DFT results

1. adsorption structure of NH on bare, non-hydroxylated m-ZrO2(-111), coverage 0.75 per nm², intact: r2SCAN+rVV10 minimum N-Zr distance between adsorbate N and surface Zr 2.28 Å, minimum N-O distance between adsorbate N and surface O 1.48 Å, largest change in N–H bond distance upon adsorption -0.022 Å